| formula | space group | system | functional | remark | result |
|---|---|---|---|---|---|
| cubic AlPt | P2<sub>1</sub>3 | free-standing 0.55 nm diameter [100] nanowire, 8-atom Al<sub>4</sub>Pt<sub>4</sub> repeat unit | DFT-r2SCAN | not checked against measurements; partly reconstructed from the ideal cut | energy ΔE above the bulk crystalline phase (T = 0 K) 1.138 eV/atom; surface excess energy based on nominal area at 0 K 1.73 J m-2 |
| cubic nickel disilicide (NiSi<sub>2</sub>) | Fm-3m | free-standing 1.26 nm thick (100) film, 9-layer slab, Si-terminated on both sides | DFT-r2SCAN | not checked against measurements | excess energy with respect to bulk at 0 K with diamond-cubic silicon as the reference for surplus atoms 0.213 eV/atom; E<sub>excess</sub>/A<sub>nominal</sub> at 0 K (surplus atoms vs. diamond Si) 1.65 J m-2 |
| cubic rhodium metal (Rh) | Fm-3m | free-standing 0.27 nm thick (110) film, 2-atomic-layer-thick film | DFT-r2SCAN | not checked against measurements | energy ΔE above the bulk crystalline phase (T = 0 K) 1.358 eV/atom; surface excess energy based on nominal area at 0 K 2.13 J m-2 |
| orthorhombic nickel monosilicide (NiSi) | Pnma | free-standing 1.84 nm thick (010) film, 11-atomic-layer-thick film | DFT-r2SCAN | not checked against measurements | energy ΔE above the bulk crystalline phase (T = 0 K) 0.164 eV/atom; surface excess energy based on nominal area at 0 K 2.02 J m-2 |
| orthorhombic titanium disilicide (TiSi<sub>2</sub>) | Cmcm | free-standing 0.55 nm diameter [100] nanowire, 6-atom Ti<sub>2</sub>Si<sub>4</sub> repeat unit | DFT-r2SCAN | not checked against measurements; magnetic here, unlike the bulk, perhaps spuriously | energy ΔE above the bulk crystalline phase (T = 0 K) 1.410 eV/atom; surface excess energy based on nominal area at 0 K 2.21 J m-2 |
| cubic tantalum metal (Ta) | Im-3m | free-standing 1.17 nm thick (110) film, 5-atomic-layer-thick film | PBEsol on rescaled r²SCAN geometries | not checked against measurements | energy ΔE above the bulk crystalline phase (T = 0 K) 0.494 eV/atom; surface excess energy based on nominal area at 0 K 2.60 J m-2 |
| Ag | Fm-3m | free-standing 0.95 nm thick (111) film, 4 atomic layers | PBEsol on rescaled r²SCAN geometries | not checked against measurements | energy ΔE above the bulk crystalline phase (T = 0 K) 0.222 eV/atom; surface excess energy based on nominal area at 0 K 1.00 J m-2 |
| hexagonal vanadium disilicide (VSi<sub>2</sub>) | P6<sub>2</sub>22 | free-standing 0.74 nm thick (10-10) film, 11 atomic layers, symmetric Si termination, as-cut d<sub>12</sub> = 0.64 Å to the subsurface Si layer | PBEsol on rescaled r²SCAN geometries | not checked against measurements | excess energy with respect to bulk at 0 K with diamond-cubic silicon as the reference for surplus atoms 0.444 eV/atom; E<sub>excess</sub>/A<sub>nominal</sub> at 0 K (surplus atoms vs. diamond Si) 2.11 J m-2 |
| cubic tungsten (W) | Im-3m | free-standing 0.61 nm diameter [111] nanowire, 5 atoms in one repeat length | RPBE on rescaled r²SCAN geometries | not checked against measurements | energy ΔE above the bulk crystalline phase (T = 0 K) 2.193 eV/atom; surface excess energy based on nominal area at 0 K 3.29 J m-2 |
| CoSi | P213 | free-standing 0.44 nm thick (100) film, 8 atomic layers, both faces Co/Si-terminated and cut 0.87 Å above the next Co/Si layer | RPBE on rescaled r²SCAN geometries | not checked against measurements; the relaxation wasn't fully converged | energy ΔE above the bulk crystalline phase (T = 0 K) 0.528 eV/atom; surface excess energy based on nominal area at 0 K 1.70 J m-2 |
| cubic zirconium mononitride (ZrN) | Fm-3m | free-standing 0.78 nm diameter [100] nanowire, 18-atom Zr<sub>9</sub>N<sub>9</sub> repeat unit | RPBE on rescaled r²SCAN geometries | not checked against measurements | energy ΔE above the bulk crystalline phase (T = 0 K) 0.604 eV/atom; surface excess energy based on nominal area at 0 K 1.54 J m-2 |
| hexagonal cobalt (Co) | P6<sub>3</sub>/mmc | free-standing 0.99 nm thick (0001) film, 5-atomic-layer-thick film | r²SCAN on rescaled PBEsol geometries | not checked against measurements | energy ΔE above the bulk crystalline phase (T = 0 K) 0.297 eV/atom; surface excess energy based on nominal area at 0 K 2.24 J m-2 |
| cubic ruthenium monosilicide (RuSi) | Pm-3m | free-standing 0.55 nm diameter [110] nanowire, 8-atom Ru<sub>4</sub>Si<sub>4</sub> repeat unit | DFT-r2SCAN | not checked against measurements; magnetic here, unlike the bulk, perhaps spuriously | energy ΔE above the bulk crystalline phase (T = 0 K) 1.508 eV/atom; surface excess energy based on nominal area at 0 K 2.70 J m-2 |
| tetragonal tungsten disilicide (WSi<sub>2</sub>) | I4/mmm | free-standing 1.65 nm diameter [110] nanowire, 72-atom W<sub>24</sub>Si<sub>48</sub> repeat unit | RPBE on rescaled r²SCAN geometries | not checked against measurements | energy ΔE above the bulk crystalline phase (T = 0 K) 0.464 eV/atom; surface excess energy based on nominal area at 0 K 2.23 J m-2 |
| cubic scandium trialuminide (Al<sub>3</sub>Sc) | Pm-3m | free-standing 0.8 nm diameter [100] nanowire, 12-atom Al<sub>9</sub>Sc<sub>3</sub> repeat unit | RPBE on rescaled r²SCAN geometries | not checked against measurements | energy ΔE above the bulk crystalline phase (T = 0 K) 0.822 eV/atom; surface excess energy based on nominal area at 0 K 1.50 J m-2 |
| cubic cobalt disilicide (CoSi<sub>2</sub>) | Fm-3m | free-standing 1.24 nm thick (100) film, 9-layer slab, Si-terminated on both sides | RPBE on rescaled r²SCAN geometries | not checked against measurements | excess energy with respect to bulk at 0 K with diamond-cubic silicon as the reference for surplus atoms 0.210 eV/atom; E<sub>excess</sub>/A<sub>nominal</sub> at 0 K (surplus atoms vs. diamond Si) 1.63 J m-2 |